{"formula": "hexagonal Na2MnH9", "sg": "P-62m, hexagonal", "xc": "r2SCAN", "E(VB) − E(VB−1) [eV]": 0.07}
{"formula": "Cs2KTl3Br6", "sg": "C2/m", "xc": "r2SCAN+rVV10", "E(VB) − E(VB−1) [eV]": 0.01}
{"formula": "monoclinic Rb5Li6B11O22", "sg": "C2, monoclinic", "xc": "r2SCAN", "E(VB) − E(VB−1) [eV]": 0.22}
{"formula": "trigonal KTbSnCl6", "sg": "P-31c, trigonal", "xc": "r2SCAN+rVV10", "E(VB) − E(VB−1) [eV]": 0.00}
{"formula": "monoclinic PdV2O6", "sg": "C2/c, monoclinic", "xc": "r2SCAN", "E(VB) − E(VB−1) [eV]": 0.53}
{"formula": "K2CeI6", "sg": "R-3", "xc": "r2SCAN+rVV10", "E(VB) − E(VB−1) [eV]": 0.00}
{"formula": "monoclinic Sn2SiS4", "sg": "P21/c, monoclinic", "xc": "r2SCAN+rVV10", "E(VB) − E(VB−1) [eV]": 0.01}
{"formula": "tetragonal CaYON", "sg": "P4/mmm, tetragonal", "xc": "r2SCAN", "E(VB) − E(VB−1) [eV]": 0.00}
{"formula": "cubic Tl2AgRhF6", "sg": "Fm-3m, cubic", "xc": "r2SCAN", "E(VB) − E(VB−1) [eV]": 0.00}
{"formula": "rhombohedral ordered Na0.625Li0.375Br", "sg": "R-3m, rhombohedral", "xc": "r2SCAN", "E(VB) − E(VB−1) [eV]": 0.00}
{"formula": "Na3LiSe2", "sg": "P-4m2", "xc": "r2SCAN", "E(VB) − E(VB−1) [eV]": 0.00}
{"formula": "grumiplucite (Bi2HgS4)", "sg": "C2/m", "xc": "r2SCAN+rVV10", "E(VB) − E(VB−1) [eV]": 0.02}
{"formula": "monoclinic KNaLiBr3", "sg": "P21/m, monoclinic", "xc": "r2SCAN+rVV10", "E(VB) − E(VB−1) [eV]": 0.00}
{"formula": "orthorhombic Cs2SiAs2", "sg": "Ibam, orthorhombic", "xc": "r2SCAN+rVV10", "E(VB) − E(VB−1) [eV]": 0.69}
{"formula": "C10H10N4S", "sg": "P-1", "xc": "r2SCAN+rVV10", "E(VB) − E(VB−1) [eV]": 0.13}
{"formula": "trigonal ordered MgTe0.5S0.5", "sg": "P3m1, trigonal", "xc": "r2SCAN+rVV10", "E(VB) − E(VB−1) [eV]": 0.00}